Computed values

formula & space group & system & theory & workfunction [eV] & experiment \\
\hline
LaThNi2 & Pmmn & (001) surface, no spin & r2SCAN+rVV10 & 2.51 & - \\
gamma-gallium (221) & - & - & r²SCAN & 4.25 & Ga (orthorhombic, Cmce): work function 4.2 eV \\
AlPdAcSi$_2$ (100) & I4mm, tetragonal & - & r²SCAN & 3.68 & - \\
Al$_4$PtCaSi$_2$ (102) & P4/mmm, tetragonal & - & r²SCAN & 4.18 & - \\